Simulation summary

rev-vdW-DF2 gives Sn2Te3I4 [P-3m1] a ΔH_f of -0.3 eV/atom.